DFT results

According to ωB97X-D3(BJ), the first-order saddle point along the gas-phase silylation pathway from Ti(CH3)Cl3 + SiHCl3 to Ti(SiCl3)Cl3 + CH4 (singlet reaction channel) has a H···C separation in the nascent bond of 1.47 Å and a Mayer bond order of the developing hydrogen–carbon bond of 0.32. At the r2SCAN level, near-interface V_O, monoclinic ZrO2(001) on amorphous SiO2 (site 3.5 Å inside monoclinic ZrO2, counted from interface 2, coordinated to 3 Zr) (remark: one site in one model; shallow levels aren't counted; the defect moves or rebonds away from this site; a nearby site is lower; a lower state of another sort isn't counted) shows a favored charge state at EF = EV of monoclinic ZrO2 of 2 e and a stable q for EF = CBM of monoclinic ZrO2 of 0.00 e. According to PBEsol (partly with r²SCAN force constants) + T-matrix, substitutional Ta on the C site in 3C-carborundum (F-43m) (charge state +1, Ta relaxed off-center) (remark: not checked against measurements; the defect's scattering is probably a little low; a charged defect's resonance can depend on the cell's size; from a small supercell, whose images affect the defect strongly) has a lowest resonant phonon-scattering frequency, sharp or broad, from the scattering phase shifts of 3.4 THz. According to TASK on r²SCAN geometries, Si3Ge (P-4m2) with Sb on 0.521% of the Si sites (1.9×10²⁰ cm⁻³) (ordered alloy, periodic array of neutral dopants, site beside 2 Si and 2 Ge, at the undoped r2SCAN lattice, site symmetry mm2, no spin-orbit coupling) (remark: not checked against measurements; another form is close in energy, and other methods may prefer it; the sampled k-points may miss some valleys) has a height of the Fermi level above the conduction band bottom in the undoped crystal with the same free-electron density and a uniform neutralising background of 0.269 eV. According to r²SCAN+rVV10, the band of the In-O stretch of O bonded to Ga, In and Sn (mixed with the Sn-O stretch of O bonded to Ga, In and Sn; one mode per cell) at the reacting site before the step O-SnMe3* + H2O → O-SnMe2(OH)* + CH4 (earlier: SnMe4 binds at O-H and loses Me as CH4) on a-InGaZnO4 with 6.9 surface OH sites per nm² (lateral cell size 1.2 nm²) (remark: one small patch, and a learned potential made the glass) has a mean bond distance of the stretching bonds of 2.152 Å, a Cartesian spring constant between the bonded atoms along the internuclear axis of 5.5 eV/Å² and a fraction of the band's vibrational character from the assigned motion of 30 %. At the r2SCAN level, a Ga atom (neighbours O at 1.81, 1.83 and 1.85 Å; H at 1.67 Å; nearest metal Ga at 2.83 Å; 1.67 Å from the defect) at an O vacancy holding two H (charge +2; as one H on metal and a hydroxyl; the missing O was bonded to 3 Ga; nearest metals Ga at 1.8 Å, Ga at 1.8 Å, Ga at 2.5 Å, Ga at 3.3 Å and Ga at 3.4 Å) in amorphous ternary oxide containing gallium and zinc in a mole ratio of 5 to 1 (remark: such values missed their lab check; a learned potential made the glass) shows a C_Q (e²qQ/h) of ⁷¹Ga of -15.6 MHz and an EFG asymmetry parameter η of 0.11. According to RPBE on rescaled r²SCAN geometries, a free-standing (100) slab, 1.22 nm thick, of PtAl (P213) (10 atomic planes, top and bottom both Al/Pt-terminated, each 0.92 Å from the next Al/Pt layer inward as cut, ordered overlayer of 4.2 Cl adatoms per nm² on the upper surface) has a DOS(EF) normalised by the number of atoms in the conductor of 0.238 states/(eV atom). At the HSE06 level, the H–Al complex (H_{i}–Al_{Y}) in cubic yttrium sesquioxide (Ia-3) (charge +2, spin 1/2, on the Y site with 6 O at a mean 2.28 Å, about C1 symmetry, nucleus: O with 1 Al at 1.82 Å and 3 Y at 2.37 to 2.60 Å, 2.83 Å from the atom with the most spin) shows a site-projected net spin of p character (PAW sphere) of 0.045 electrons. According to r2SCAN, the Mg–Hf complex (Mg_{Si}–Hf_{Si}) in beta-trisilicon tetranitride (spin state with total moment 1 μB for defect charge -1 and 0 μB for defect charge -2) (remark: this method missed its lab check) has a double acceptor level (-1/-2) above Ev of 1.02 eV and a double acceptor level (-1/-2) below Ec of 3.97 eV. At the PBE0-D3(BJ)/SMD//B3LYP-D4 level, the OH⁻-mediated cleavage of the Si–N bond in the Si-rich SiN_x cluster Si(SiH3)3–NHSiH3 in aqueous solution (1 M etchant, 3 more waters treated explicitly, associative channel) (remark: this method missed its lab check; ωB97M-V's Si-N barriers are far below those from measured etch rates) shows an effective activation Gibbs energy at 25 °C (maximum rise above the lowest preceding minimum, reactants included) of 65.3 kJ/mol and a per-bond log10 TST rate (rate in s⁻¹) for 1 M etchant at T = 25 °C of 1.4. According to r2SCAN, diamond (Fd-3m structure) in which indium substitutes for 3.12% of the carbon atoms (5.5×10²¹ impurities per cubic centimeter) (periodic dopant array, charge state q = 0, cell fixed to the undoped r2SCAN lattice, local symmetry -43m) (remark: not checked against measurements) has a mean radius R1 of the first coordination shell of In of 1.898 Å, an In displacement from the substitutional site of 0.00 Å and a mean undoped-host bond length at the substitution site of 1.541 Å. At the r²SCAN+rVV10 level, a shorted capacitor of polar (Pca21) ZrO2 (001) between W(110) electrodes (8 cation planes thick, bcc W strained to fit the film, abrupt single-domain model, polarization counted from cubic fluorite, with 1/2 O removed and 1/2 F added for each outermost cation at its top interface, polarized away from the top interface) (remark: not checked against measurements) shows an out-of-plane electric field E_film (negative if opposed to the polarization P) of 2.9 MV/cm. At the transition-state theory on r²SCAN+rVV10 level, the etch step (*Ge)SiCl3 + HCl(g) → *GeH + SiCl4(g) (HCl breaking the last Si-Ge back bond) on H-terminated Ge(111) (one H per surface Ge atom) (periodic slab with a lateral area of 1.25 nm²) (remark: this method missed its lab check on barriers) shows a decadic logarithm of the barrier-crossing frequency per vacant site in s⁻¹ from the gas at 1 Torr and 25 °C of -26.1, a decadic logarithm of the barrier-crossing frequency per vacant site in s⁻¹ from the gas at 1 Torr and 250 °C of -13.7, a decadic logarithm of the barrier-crossing frequency per vacant site in s⁻¹ from the gas at 1 Torr and 600 °C of -7.0, a base-10 logarithm of the first-order rate constant in s⁻¹ for reaction of the adsorbed reactant at 25 °C of -20.7 and a base-10 logarithm of the first-order rate constant in s⁻¹ for reaction of the adsorbed reactant at 250 °C of -7.3. According to ωB97M-V//ωB97X-D3(BJ), the gas-phase ion-pair formation e⁻ + Ni(Me-amd)2 → Ni(Me-amd)⁺ + Me-amd⁻ + e⁻ (Me-amd: N,N'-dimethylacetamidinato) (remark: not checked against measurements) has a 0 K thermochemical threshold energy of 8.32 eV. At the PBEsol with a finer k-mesh on r²SCAN+rVV10 geometries level, a shorted capacitor of wurtzite Al0.67Sc0.33N (0001) between Mo(110) electrodes (8 cation planes thick, ordered alloy with zigzag chains of the rarer cation, bcc Mo strained to fit the film, single domain, with In in place of all the outermost cations at its top interface, at the top electrode) (remark: the same calculation in r2SCAN+rVV10 missed its lab check; an interface reacted; includes any change in the interface's bonding) shows a Φn(P away from electrode) − Φn(P toward electrode) of 0.33 eV. According to r2SCAN, interphase-boundary diffusion of Si along coincidence-matched Rh(111)/N-terminated WC-prototype TaN(0001) (16:13 heterointerface supercell, azimuthal angle 13.9°, misfit strain of 1.5% and 1.5% accommodated in TaN) (remark: this method missed its lab check; an idealized interface) has an E(substitutional Si) − E(most stable Si state there) of 0.00 eV and a ΔE(Si_Rh–V_Rh) vs. the lowest-energy Si configuration there of 0.19 eV. At the DD-PBE0 on HSE06 geometries level, substitutional Co on the Si site in disilicon dinitride oxide (Cmc21) (charge -1, spin 2, about C1 symmetry, nucleus: Si with 1 O at 1.63 Å and 3 N at 1.68 to 1.73 Å, 3.01 Å from the atom with the most spin) (remark: the isotropic part lacks core polarization) shows an isotropic hyperfine constant a(²⁹Si) of 2.11 MHz and an axial component b of the ²⁹Si hyperfine tensor (A∥ = a + 2b) of -0.35 MHz. At the DD-r²SCAN level, migration of the Mo interstitial in wurtzite gallium mononitride (path: the lowest for long-range travel within one plane, charge +3) (remark: a change of spin could lower the barrier; the supercell may bias an open shell's anisotropy; a doubtful electronic state; not checked against measurements) shows a lowest eigenvalue of the saddle-point elastic dipole tensor relative to the orientation-averaged ground state (positive for lattice expansion) of 1.8 eV, a middle eigenvalue of ΔP = P_saddle − ⟨P_ground state⟩, with ⟨ ⟩ the average over orientations (positive for lattice expansion) of 3.4 eV and a ΔP_max, largest principal elastic dipole of the transition state after subtracting the orientation-averaged ground-state dipole (positive for dilatation of the crystal) of 9.3 eV. At the PBEsol on r²SCAN geometries level, the aluminum recoil atom in aluminium antimonide (F-43m) (E_PKA = 18.8 eV, one run, T = 0 K, 144 atoms, CN = 4 (Sb), initial velocity along [-1 -0.72 0.65], 11° off the PKA→bonded neighbor vector, impact parameter b = 0.5 Å to Sb 2.6 Å ahead) (remark: not checked against measurements) shows an excess potential energy ΔE_pot over the pristine lattice at the trajectory's highest-energy snapshot of 14.36 eV. At the PBEsol level, the band of the umbrella of CH3 bonded to C (one mode per cell) at the reacting site before the step Et* + H* → C2H6 (earlier: C2H6 dissociates at a bond to H) on bare ruthenium (0001) substrate (lateral cell size 1.0 nm²) (remark: not checked against measurements) shows an integrated IR absorption intensity per cell, polarised along the surface normal of 2.1 km/mol. According to transition-state theory on r²SCAN+rVV10, the reaction O-H* + O-B(OH)2* → (O)2B(OH)* + H2O (condensation; following O-H* + BCl3 → O-BCl2* + HCl and then O-BCl2* + H2O → O-BCl(OH)* + HCl and then O-BCl(OH)* + H2O → O-B(OH)2* + HCl; the grafted B is bonded to one O of the surface) on α-Al2O3(0001) bearing 15.3 bridging OH per nm² (hydroxylated) (periodic cell with a 1.37 nm² cross section) (remark: not checked against measurements) has a lg(k/s⁻¹) for passage through the transition state at 100 °C of -10.1, a lg(k/s⁻¹) for passage through the transition state at 200 °C of -5.3, a lg(k/s⁻¹) for passage through the transition state at 300 °C of -2.2 and a lg(k/s⁻¹) for passage through the transition state at 400 °C of -0.1. According to harmonic transition-state theory on optB88-vdW//rev-vdW-DF2, the reaction Ti(CH3CH(CH3)O)* → Ti(CH3C(CH3)O)* + H* on Si/Ti-terminated C54-TiSi2(131) (axes a < b < c) (remark: the same calculation in rev-vdW-DF2 missed its lab check on barriers) has a log10(k1/s⁻¹), forward step, T = 200 °C of 3.7, a log10(k1/s⁻¹), forward step, T = 300 °C of 5.3, a log10(k1/s⁻¹), forward step, T = 400 °C of 6.4 and a log10(k_rev/s⁻¹) at 300 °C, per site at unit coverages of 7.4. At the r²SCAN ΔSCF on r²SCAN+rVV10 geometries level, a surface O atom (bonded to Hf, and to Zr of the adsorbate; 0.3 Å above the adsorbate-free surface's top heavy atom) beside the adsorbed product of the step O-H* + O-Zr(C5H5)(NMe2)2* → (O)2Zr(C5H5)(NMe2)* + HNMe2 (earlier: ZrCp(NMe2)3 binds at O-H and loses NMe2 as HNMe2) on hydroxylated m-HfO2(-111) with terminal and bridging OH coverages of 2.3 and 2.3 nm⁻² (coverage = 0.76/nm2) (remark: its lab check passed, but had no case like this; the product may have lower forms) shows an O 1s binding energy (referenced to the vacuum level of the adsorbate-free surface, calibrated to one measured line) of 533.94 eV, a ΔEB(O 1s) relative to the substrate line of -1.26 eV, an initial-state component of the O 1s binding energy shift with respect to the substrate line of -1.18 eV and a final-state (screening) contribution to the O 1s binding energy shift from the substrate line of -0.08 eV. According to r2SCAN, a Si dangling bond (backed by three C) near the interface of SiO2 on the polar faces of 4H-SiC (0.8 Å into the 4H-SiC from interface 1, the Si face, (0001), of 4H-SiC against SiO2, total charge -1, reaction: Si-H → bare Si + H in a nearby bond) (remark: one path at one site in one model; the climb out of an intermediate well exceeds this barrier; more than one step, with one saddle converged; the same calculation in HSE06 missed its lab check) has a reverse reaction barrier of 0.13 eV.